Computed values

tantalum at the Σ9 (221)[11̄0] symmetric tilt grain boundary in fcc rhodium, areal solute density 1/0.87 nm⁻² by r²SCAN (remark: this method missed its lab check) -> segregation energy at the most stable site, relative to a substitutional site in bulk Rh (negative = favorable segregation) -0.21 eV